At the rev-vdW-DF2 level, the band of the O-H stretch of weakly hydrogen-bonded OH bonded to Si (the higher in wavenumber of 2 such; 2 modes per cell) at the reacting site before the step O-H* + Hf(NEtMe)4 → O-Hf(NEtMe)3* + HNEtMe on hydroxylated α-cristobalite SiO2(101) (single silanols, 4.9 OH/nm²) (1.6 nm² cell) (remark: not checked against measurements) shows an integrated IR absorption intensity per cell, polarised along the surface normal of 6.0 km/mol.